Task: estimate the r2SCAN+rVV10 result for a substrate-free Hf0.5Zr0.5O2 film with a thickness of 5 cation layers, cut parallel to the (111) plane of the polar Pca21 crystal (polar axis c, Hf and Zr in alternate planes, with 2 H2O taken up on each face per 45 Å² cell) (remark: not checked against measurements).
Answer: CN_eff (cation layer 1 from the polarization's positive face) 6.4, CN_eff (cation layer 2 from the polarization's positive face) 6.7, CN_eff (cation layer 3 from the polarization's positive face) 6.6, CN_eff (cation layer 4 from the polarization's positive face) 6.6 and CN_eff (cation layer 5 from the polarization's positive face) 6.3